* 4-layer GaSe in the AbbA-BccB-AbbA-BaaB stacking order, stacking written from the bottom layer up, anion sites capitalized: DFT (LDA) (remark: not checked against measurements; the LDA lacks long-range dispersion) interlayer adhesion energy per interface 8.85 meV Å⁻²
* 6L WSe$_2$ (AbA/BcB/CaC/AbA/CaC/AbA), stacking written from the bottom layer up, anion sites capitalized: r2SCAN+rVV10 (remark: not checked against measurements) interlayer adhesion energy per interface 21.92 meV Å⁻²
* a 6-layer stack of H-MoTe2 in AbA BcB CaC AbA BcB CaC stacking, sites lettered from the bottom, anions in capitals: rev-vdW-DF2 (remark: not checked against measurements; sensitive to the choice of valence shells) interlayer adhesion energy per interface 22.86 meV Å⁻²
* bilayer of GaSe-type Ga2SSe (Se-Ga-Ga-S from the bottom) on ZrS2 sliding from AbC AccA to AbC BaaB stacking, sites labeled bottom to top, uppercase for anions and lowercase for cations, strained to the same lattice parameter: rev-vdW-DF2 (remark: not checked against measurements; sensitive to the choice of valence shells) interlayer binding energy (in AbC AccA stacking) 17.90 meV/Å², ΔE$_s$ per unit cell, starting from AbC AccA stacking 21.79 meV per unit cell, sliding barrier per area out of AbC AccA stacking 1.861 meV Å⁻², interlayer sliding barrier for sliding away from AbC BaaB stacking 4.75 meV per unit cell, peak sliding shear stress from AbC AccA stacking 362 MPa
* a 4-layer stack of WS2 in AbA BcB CbC AcA stacking, sites lettered from the bottom, anions in capitals: rev-vdW-DF2 (remark: not checked against measurements; this method probably binds layers somewhat too strongly) interlayer adhesion energy per interface 22.62 meV Å⁻²
* 6L MoS$_2$ (AbA/BcB/CaC/AbA/CaC/AbA), stacking written from the bottom layer up, anion sites capitalized: r2SCAN+rVV10 (remark: not checked against measurements) interlayer adhesion energy per interface 22.18 meV Å⁻²
* a bilayer of GaSe-type GaInSe2 (Se-In-Ga-Se from the bottom) on ZrSe2 sliding from AbC AccA to AbC BaaB stacking, sites lettered from the bottom, anions in capitals, strained to a common lattice: optB86b-vdW (remark: not checked against measurements; sensitive to the choice of valence shells) interlayer binding energy (in AbC AccA stacking) 20.80 meV/Å², ΔE$_s$ per unit cell, starting from AbC AccA stacking 23.20 meV per unit cell, sliding barrier per area out of AbC AccA stacking 1.830 meV Å⁻², interlayer sliding barrier for sliding away from AbC BaaB stacking 6.32 meV per unit cell, peak sliding shear stress from AbC AccA stacking 350 MPa